Simulation summary

γ-TiAl (P4/mmm), V substituting for Ti, 1 in 16 by mTASK → density of states within about 0.4 eV of the Fermi level 0.711 states/eV per atom
Nb4Cu8Al3Ga (I4/mmm) by DFT (r2SCAN) → density 7.736 g/cm³, mean distance to the nearest neighbour 2.582 Å, lattice constant a 5.670 Å, lattice constant c 13.76 Å, mean distance from Al to its 12 nearest neighbours 2.626 Å, mean distance from Ga to its 12 nearest neighbours 2.627 Å
BaSrSi (F-43m), (110) surface, 13.6 Å film by MS-B86bl → ionization potential 2.43 eV
Mn₂Ga₂Se₅ (P3̄m1), 2D sheet, layer number N = 1 by SevenNet-0 (machine-learned potential) (remark: not the ground state; doubtful: it includes the strain energy of another functional's geometry) → formation energy -0.52 eV/atom
Ga₄BNP₄ (Cm), (010) surface plane, t_film = 3.6 Å by hybrid DFT (HSE06) → ionization potential 6.03 eV
wurtz-stannite Cu₂HgSiS₄, vanadium at the Cu position, 1-in-8 replacement by HSEsol → calculated widest gap near the Fermi level 0.445 eV, calculated gap between filled and empty levels 0.290 eV, net spin moment of the cell 2 μB, largest spin moment on one atom 2.416 μB
Mn3NiSn8 (P422) by DFT (r2SCAN) (remark: not the ground state) → density of states within about 0.4 eV of the Fermi level 0.541 states/eV per atom, spin polarisation near the Fermi level -20.31 %, largest spin moment on one atom 3.825 μB
La2AgGa10 (C2/m) by DFT (PBEsol) → density of states within about 0.4 eV of the Fermi level 0.304 states/eV per atom